First-principles data

Within HSE06, tetragonal NaAuC2 (110) (space group #123) (7.9 Å thick film) is found to have an ionization energy of 6.08 eV. Within MS-PBEl, monoclinic Zr2Pt2Ga (100) (space group #15) (17.7 Å thick film) is found to have a computed band gap of 0.00 eV. Nb substituting for Sc (site 2 of 3) in Sc5Ir6Sn (space group C2/m) (1 in 10) was studied in r2SCAN, where its lattice constant a equals 8.174 Å, its lattice constant b equals 13.17 Å, its lattice constant c equals 4.395 Å, its mean distance from the doped site to its 14 nearest neighbours equals 2.953 Å and its change in volume per atom equals 0.145 %. Within PBEsol, a germanium substitutional on gallium (Ge(Ga)) (site 6 of 7) in rhombohedral Ga7P6As (space group #160) (1 in every 21 substituted) (remark: doubtful: it relaxed to a cell whose proportions differ from the given one's by over 8%) is found to have a net spin moment of the cell of 0.240 μB and a largest spin moment on one atom of 0.035 μB. The (001) surface plane of monoclinic KAsF6 (potassium hexafluoroarsenate) (space group #12) (12.6 Å thick film) was studied in HISS, where its computed smallest direct gap equals 9.586 eV. orthorhombic NbRhNi (100) (space group #38) (13.5 Å thick film) was studied in PBEsol, where its work function equals 4.57 eV. Within r2SCAN, the (0001) surface plane of hexagonal Ta (tantalum) (space group #194) (5.0 Å thick film) is found to have a mean distance to the nearest neighbour of 2.660 Å, a distance between the film's outermost nuclei of 4.293 Å and a shortest distance between two atoms of 2.633 Å. Within sX-LDA, the (101) surface plane of tetragonal Li2O (lithium oxide) (space group #136) (10.0 Å thick film) is found to have an ionization energy of 5.18 eV. tetragonal IrCo14Ni (space group #123) was studied in r2SCAN, where its density of states within about 0.4 eV of the Fermi level equals 0.805 states/eV per atom, its spin polarisation near the Fermi level equals -65.47 % and its largest spin moment on one atom equals 2.001 μB. Within r²SCAN+rVV10, a bromine substitutional on tellurium (Br(Te)) (next to 3 Sc) in trigonal Sc2GeSb2Te7 (space group #164) (1 in every 21 substituted) is found to have a lattice constant a of 4.189 Å, a lattice constant c of 24.19 Å, a mean distance from the doped site to its 3 nearest neighbours of 2.808 Å and a change in volume per atom of -0.558 %. A silver substitutional on rhodium (Ag(Rh)) (next to 8 Pt and 4 Rh) in monoclinic Rh3Pt4Pd (space group #12) (1 in every 12 substituted) was studied in AM05 (remark: doubtful: it includes the strain energy of another functional's geometry), where its substitution energy equals 0.41 eV. tetragonal ZrNbN (100) (space group #129) (6.6 Å thick film) was studied in PBEsol, where its density of states within about 0.2 eV of the Fermi level equals 0.734 states/eV per atom. Within PBEsol, a neutral Mg vacancy in MgIn2GeO6 (space group R3) (40-atom cell, from the pure elements) is found to have a defect formation energy of 8.72 eV. tetragonal PtCuGa4 (101) (space group #123) (10.1 Å thick film) was studied in HSE06, where its computed band gap equals 0.00 eV. Ga substituting for Al in MgAu8Al2 (space group P-1) (1 in 6) was studied in HSE06, where its substitution energy equals 0.60 eV. Within PET-OMat-S (machine-learned potential), tetragonal Hf5In (space group #123) is found to have an energy of formation of -0.04 eV/atom. Within PBEsol, orthorhombic Ag5Au3Sn (space group #44) is found to have an energy of formation of -0.06 eV/atom. Within r2SCAN, α-Sr2VO4 (space group I4/mmm) is found to have a density of states within about 0.4 eV of the Fermi level of 0.267 states/eV per atom, a spin polarisation near the Fermi level of 95.85 % and a largest spin moment on one atom of 0.998 μB. A (001) film of Rh4Pd (about 14 Å thick ({110} on the underlying cubic axes), with Co for the outermost Rh) was studied in r2SCAN, where its net moment equals 0.82 μB/atom. Within r2SCAN, an aluminum substitutional on silicon (Al(Si)) (site 2 of 2) in monoclinic Sn3Si3N8 (space group #5) (1 in every 6 substituted) is found to have a substitution energy of 0.28 eV. rhombohedral BaFeNiP2O8 (space group #146) was studied in CHGNet 0.3.0 (machine-learned potential), where its volume equals 12.8 Å³/atom. Within PBEsol, a neutral oxygen vacancy (V(O)) (site 1 of 3) in monoclinic SrSnO3 (strontium stannate) (space group #11) (30-atom supercell, referenced to the pure elements) is found to have a defect formation energy of 2.55 eV. Within HSE06, a (001) surface slab of CaIn2Ir4Sn4 (around 14 Å in thickness, indices relative to the ordered structure's axes, outermost Sn exchanged for Ge) is found to have a density of states within about 0.2 eV of the Fermi level of 0.363 states/eV per atom. Within r2SCAN, Cu substituting for Ti (site 2 of 2) in γ-Ti3O5 (space group C2/c) (1 in 12) is found to have a lattice constant a of 10.09 Å, a lattice constant b of 5.050 Å, a lattice constant c of 7.104 Å, a mean distance from the doped site to its 6 nearest neighbours of 2.215 Å and a change in volume per atom of -0.153 %. A zirconium substitutional on titanium (Zr(Ti)) in monoclinic TiAl7 (space group #10) (1 in every 4 substituted) was studied in HISS, where its density of states within about 0.4 eV of the Fermi level equals 0.343 states/eV per atom. Within r2SCAN, a neutral Ni vacancy in Rh2NiInC (space group P4/mmm) (30-atom cell) is found to have a density of states within about 0.4 eV of the Fermi level of 0.466 states/eV per atom. Within r2SCAN, hexagonal ThCd2 (10-11) (space group #191) (13.3 Å thick film) is found to have a mean distance to the nearest neighbour of 3.057 Å, a distance between the film's outermost nuclei of 11.40 Å and a shortest distance between two atoms of 2.922 Å. orthorhombic TaWMo2Se8 (space group #44) was studied in HSE06+D3(BJ), where its density of states within about 0.4 eV of the Fermi level equals 0.183 states/eV per atom. A neutral Hf vacancy (site 2 of 2) in Hf3ZrNb2N6 (space group P-6m2) (48-atom cell) was studied in MS-PBEl, where its density of states within about 0.4 eV of the Fermi level equals 0.332 states/eV per atom. Within r²SCAN+rVV10, trigonal BaRuPtO6 (11-20) (space group #149) (10.5 Å thick film) (remark: doubtful: it includes the strain energy of another functional's geometry) is found to have a surface energy of 1.03 J/m2. tetragonal Hf2TaNi (110) (space group #123) (11.0 Å thick film) was studied in HSE06, where its density of states within about 0.2 eV of the Fermi level equals 0.738 states/eV per atom. tetragonal CaRuIrSi2 (100) (space group #119) (4.1 Å thick film) was studied in PET-OMat-S (machine-learned potential), where its surface energy equals 1.84 J/m2.